[PBEsol] Zr₆SeS₃ (space group Amm2): volume = 19.2 Å³/atom
[r²SCAN+SOC] Mg2Ru2Sn (space group P4/mbm), (100) surface, 13.2 Å film: work function = 3.90 eV
[r2SCAN] ZrBa₂Li₂S₅ (space group C2/m): mean electron mass = 0.58 m_e
[PBEsol] (101) Al₃ZnRu₂ surface (space group P4/mmm), 5.8 Å film: work function = 4.05 eV
[HSE06] NiTiSi (space group P6̄2m): density of states within about 0.4 eV of the Fermi level = 0.380 states/eV per atom
[HSE06] WCaSr₂N₄ (space group Pmn2₁), neutral vacancy on the N sublattice (V_N) (site 1 of 3), 32-atom cell: calculated widest gap near the Fermi level = 1.524 eV, calculated gap between filled and empty levels = 0.934 eV, net spin moment of the cell = 1 μB
[r2SCAN] (010) Al₃GaInSb₅ surface (space group Imm2), 8.8 Å film: ionization energy = 4.93 eV
[rev-vdW-DF2] Nb5Cu (space group P4/mmm): density of states within about 0.2 eV of the Fermi level = 0.981 states/eV per atom
[r²SCAN+rVV10] GaNiV (space group I4mm), neutral vacancy on the Ni sublattice (v_Ni), 27-atom cell, from the pure elements: defect formation energy = 1.46 eV
[TM] Ga₂Pt₃Sr (space group P6/mmm), neutral Sr antisite on the Ga site (Sr_Ga), 36-atom cell, from the pure elements (remark: doubtful: it includes the strain energy of another functional's geometry): defect formation energy = 3.07 eV
[HSE06] (110) Ni₂CoFe₂Mn surface (space group P4mm), 3.5 Å film (remark: doubtful): work function = 4.10 eV
[LDA] Al₄B₂As₃Sb₃ (space group Cm) (remark: doubtful: it includes the strain energy of another functional's geometry): energy of formation = 0.00 eV/atom
[HSE06] VW2CN2 (space group P-6m2), (11-20) surface, 7.1 Å film (remark: doubtful: it includes the strain energy of another functional's geometry): surface energy = 3.44 J/m2
[TM] Cr₃N₂, (0001)-oriented film, about 7 Å thick: density of states within about 0.2 eV of the Fermi level = 0.946 states/eV per atom
[N12-SX] CaPS₃, atomically thin sheet: electron affinity = 3.64 eV
[r2SCAN] Hg5O4Cl2 (space group Ibam), neutral Hg vacancy (site 3 of 3), 44-atom cell, from the pure elements: defect formation energy = 3.52 eV
[HSE06] Hg₃Cd₅S₄Se₄ (space group R3m): calculated widest gap near the Fermi level = 0.640 eV, calculated gap between filled and empty levels = 0.640 eV
[PBEsol] In₄TeS₃ (space group Pm): bulk modulus = 33 GPa
[PET-MAD-S 1.6+D3(BJ) (machine-learned potential)] antiperovskite Sr3SnO (space group Pm-3m), Lu substituting for Sr, 1 in 24: substitution energy = 0.34 eV
[PBEsol] TaTi₂Ge₂ (space group P4/mbm), neutral vacancy on the Ti sublattice (V_Ti), 30-atom cell, from the pure elements: defect formation energy = 3.30 eV
[Stillinger-Weber (force field)] ZnCd₄STeSe₃ (space group C2): transverse speed of sound in a polycrystal = 2.350 km/s, elastic Debye temperature = 258.7 K
[HSE06] MoTi₃N₂ (space group C2/m): density of states within about 0.4 eV of the Fermi level = 0.374 states/eV per atom
[r2SCAN] BaCaPt2Ga2 (space group P-3m1): lattice constant a = 4.395 Å, lattice constant c = 8.426 Å
[WC] MgC₂, (110)-oriented film, about 14 Å thick: calculated smallest direct gap = 2.350 eV
[r2SCAN] (101) Nb₅S₄ surface (space group I4/m), 9.3 Å film: work function = 3.67 eV
[WC] TiNb (space group P4/mmm), (110) surface, 14.5 Å film (remark: doubtful: it includes the strain energy of another functional's geometry): surface energy = 2.15 J/m2
[r²SCAN+rVV10] Sn₃AgPd₅ (space group P6₃/mcm): density of states within about 0.4 eV of the Fermi level = 0.319 states/eV per atom
[PBEsol] Nb₂Gd₂PO₇ (space group P1), far pair: lattice constant a = 6.908 Å, lattice constant b = 7.055 Å, lattice constant c = 7.290 Å, shortest distance between the two P atoms = 2.744 Å
[r2SCAN] Nb2S (space group C2/m), (100) surface, 13.6 Å film: density of states within about 0.2 eV of the Fermi level = 0.496 states/eV per atom
[HSE06] Ga2SiTe (space group I-42d): calculated widest gap near the Fermi level = 1.456 eV, calculated gap between filled and empty levels = 1.456 eV
[HSE06+D3(BJ)] ZrHf₃S₂Se₆ (space group P3m1), neutral Se antisite on the S site (Se_S) (site 2 of 2), 36-atom cell, from the pure elements (remark: doubtful: it includes the strain energy of another functional's geometry): defect formation energy = 0.41 eV
[PBEsol] Sn₂PbK₂Se₄ (space group C2/m): lowest optical phonon at the zone centre (negative if imaginary) = 37.83 cm⁻¹